We ran CCSD(T)//ωB97X-D3(BJ) on the electron-induced dipolar dissociation of gaseous SiH₂(NH₂) into H⁻ and SiH(NH₂)⁺ (remark: not checked against measurements) and found that its thermochemical threshold energy at 0 K is 9.92 eV.
When the gas-phase dissociative electron attachment e⁻ + ZnF(acac) → ZnF + acac⁻ (acac: acetylacetonato) is calculated with ωB97M-V//ωB97X-D3(BJ) (remark: not checked against measurements), the thermochemical threshold energy at 0 K is 1.36 eV.
When the gas-phase dissociative electron attachment e⁻ + CrO2Me2 → Cr(O)Me2 + O⁻ is calculated with r2SCAN-D4//ωB97X-D3(BJ) (remark: not checked against measurements; the double hybrid and the other functionals disagree), the thermochemical threshold energy at 0 K is 4.19 eV.
When dissociative electron attachment to gas-phase TaClBr₂ yielding TaClBr⁻ + Br is calculated with ωB97M-V//ωB97X-D3(BJ) (remark: not checked against measurements; a ground state's spin is unsure), the thermochemical threshold energy at 0 K is 2.31 eV.
We ran CCSD(T)//ωB97X-D3(BJ) on the gas-phase dissociative electron attachment e⁻ + ZnEtI → ZnI + C2H5⁻ (remark: not checked against measurements) and found that its thermochemical threshold energy at 0 K is 3.17 eV.
We ran ωB97M-V//ωB97X-D3(BJ) on the gas-phase dissociative ionization e⁻ + HfCpBr3 → HfBr3 + Cp⁺ + 2 e⁻ (remark: not checked against measurements) and found that its thermochemical threshold energy at 0 K is 12.91 eV.
We ran CCSD(T)//ωB97X-D3(BJ) on the gas-phase dissociative ionization e⁻ + SiMe2I → SiMeI + CH3⁺ + 2 e⁻ (remark: not checked against measurements) and found that its thermochemical threshold energy at 0 K is 12.17 eV.
We ran CCSD(T)//ωB97X-D3(BJ) on gas-phase negative ion formation via e⁻ + CHF₂OCH₃ → CH₃OCHF + F⁻ (parent molecule: difluoromethyl methyl ether) (remark: not checked against measurements) and found that its thermochemical threshold energy at 0 K is 1.98 eV.
When gas-phase negative ion formation via e⁻ + SnClBr₂ → SnClBr + Br⁻ is calculated with CCSD(T)//ωB97X-D3(BJ) (remark: not checked against measurements), the thermochemical threshold energy at 0 K is -1.95 eV.
When the dissociative (e,2e) reaction of gas-phase ZnCl₂(CO) leading to neutral ZnCl(CO) and the Cl⁺ ion is calculated with r2SCAN-D4//ωB97X-D3(BJ) (remark: not checked against measurements; a ligand is only loosely held, with no true bond), the thermochemical threshold energy at 0 K is 17.49 eV.
When the gas-phase electron-impact dissociative ionization e + LaCl₂Br → LaCl₂⁺ + Br + 2e is calculated with r2SCAN-D4//ωB97X-D3(BJ) (remark: not checked against measurements), the thermochemical threshold energy at 0 K is 10.59 eV.
When the electron-induced dipolar dissociation of gaseous BO(OH) into O⁻ and B(OH)⁺ is calculated with r2SCAN-D4//ωB97X-D3(BJ) (remark: not checked against measurements), the thermochemical threshold energy at 0 K is 15.72 eV.
When the gas-phase dissociative electron attachment e⁻ + SiF(NMe2) → Si(NMe2) + F⁻ is calculated with CCSD(T)//ωB97X-D3(BJ) (remark: not checked against measurements), the thermochemical threshold energy at 0 K is 2.98 eV.
When the dissociative (e,2e) reaction of gas-phase OsOCl₂ leading to neutral OsOCl and the Cl⁺ ion is calculated with B2GP-PLYP-D3(BJ)//ωB97X-D3(BJ) (remark: not checked against measurements; includes a large, rough spin-orbit shift), the thermochemical threshold energy at 0 K is 16.68 eV.
When dissociative electron attachment to gas-phase WHF yielding WH⁻ + F is calculated with ωB97M-V//ωB97X-D3(BJ) (remark: not checked against measurements), the thermochemical threshold energy at 0 K is 4.72 eV.
We ran CCSD(T)//ωB97X-D3(BJ) on gas-phase negative ion formation via e⁻ + RuOCl₂ → RuCl₂ + O⁻ (remark: not checked against measurements; some of this molecule's thresholds have a large triples correction; a ground state's spin is unsure; spin-contaminated) and found that its thermochemical threshold energy at 0 K is 2.98 eV.
We ran B2GP-PLYP-D3(BJ)//ωB97X-D3(BJ) on the gas-phase ion-pair formation e⁻ + MgMeCl → MgMe⁺ + Cl⁻ + e⁻ (remark: not checked against measurements) and found that its thermochemical threshold energy at 0 K is 7.92 eV.
When the reaction PH(OH)(g) + e⁻ → PH⁺(g) + OH(g) + 2e⁻ is calculated with B2GP-PLYP-D3(BJ)//ωB97X-D3(BJ) (remark: not checked against measurements), the thermochemical threshold energy at 0 K is 13.80 eV.
When the gas-phase dissociative electron attachment e⁻ + InMe3(C2H4) → InMe3⁻ + C2H4 is calculated with B2GP-PLYP-D3(BJ)//ωB97X-D3(BJ) (remark: not checked against measurements), the thermochemical threshold energy at 0 K is 0.09 eV.
When the gas-phase dissociative ionization e⁻ + Cu(acac)(PH3) → Cu(PH3)⁺ + acac + 2 e⁻ (acac: acetylacetonato) is calculated with B2GP-PLYP-D3(BJ)//ωB97X-D3(BJ) (remark: not checked against measurements), the thermochemical threshold energy at 0 K is 10.32 eV.
We ran CCSD(T)//ωB97X-D3(BJ) on the gas-phase dissociative ionization e⁻ + CF2ClCF2Cl → CF2ClCFCl⁺ + F + 2 e⁻ (parent molecule: 1,2-dichlorotetrafluoroethane) and found that its thermochemical threshold energy at 0 K is 13.66 eV.
We ran CCSD(T)//ωB97X-D3(BJ) on the electron-induced dipolar dissociation of gaseous InH₃(CO) into H⁻ and InH₂(CO)⁺ (remark: not checked against measurements) and found that its thermochemical threshold energy at 0 K is 8.68 eV.
We ran PBE0-D3(BJ)//ωB97X-D3(BJ) on the gas-phase electron-impact dissociative ionization e + HONO → N(OH)⁺ + O + 2e (parent molecule: nitrous acid) and found that its thermochemical threshold energy at 0 K is 15.23 eV.
We ran r2SCAN-D4//ωB97X-D3(BJ) on the gas-phase dissociative electron attachment e⁻ + Ti(NEt2) → Ti⁻ + NEt2 (remark: not checked against measurements; a ground state's spin is unsure) and found that its thermochemical threshold energy at 0 K is 2.65 eV.
We ran r2SCAN-D4//ωB97X-D3(BJ) on the gas-phase dissociative electron attachment e⁻ + ZrI2 → ZrI⁻ + I (remark: not checked against measurements) and found that its thermochemical threshold energy at 0 K is 2.81 eV.
When the gas-phase electron-impact dissociative ionization e + AlOF₂ → AlF₂⁺ + O + 2e is calculated with PBE0-D3(BJ)//ωB97X-D3(BJ) (remark: not checked against measurements), the thermochemical threshold energy at 0 K is 13.20 eV.
When the gas-phase dissociative ionization e⁻ + As(OEt) → As⁺ + OEt + 2 e⁻ is calculated with r2SCAN-D4//ωB97X-D3(BJ) (remark: not checked against measurements; an atom's spin-orbit lowering may be too small; a structure keeps a stray imaginary mode), the thermochemical threshold energy at 0 K is 12.61 eV.
When the gas-phase reaction e + Ni(CO) → Ni⁺ + CO + 2e is calculated with CCSD(T)//ωB97X-D3(BJ) (remark: not checked against measurements; a large triples correction), the thermochemical threshold energy at 0 K is 9.60 eV.
When the gas-phase dissociative electron attachment e⁻ + Ga(tBu)3 → Ga(tBu)2 + tBu⁻ is calculated with r2SCAN-D4//ωB97X-D3(BJ) (remark: not checked against measurements), the thermochemical threshold energy at 0 K is 2.42 eV.
When gas-phase negative ion formation via e⁻ + SiCl₂Br₂ → SiCl₂Br + Br⁻ is calculated with B2GP-PLYP-D3(BJ)//ωB97X-D3(BJ) (remark: not checked against measurements), the thermochemical threshold energy at 0 K is 0.58 eV.
When the gas-phase ion-pair formation e⁻ + RhCp(cod) → RhCp⁻ + cod⁺ + e⁻ (cod: 1,5-cyclooctadiene) is calculated with PBE0-D3(BJ)//ωB97X-D3(BJ) (remark: not checked against measurements; the double hybrid and the other functionals disagree), the thermochemical threshold energy at 0 K is 11.32 eV.
We ran r2SCAN-D4//ωB97X-D3(BJ) on the gas-phase ion-pair formation e⁻ + Ta(NEtMe) → Ta⁻ + NEtMe⁺ (rearranged) + e⁻ (remark: not checked against measurements; an atom's spin-orbit lowering may be too small) and found that its thermochemical threshold energy at 0 K is 8.81 eV.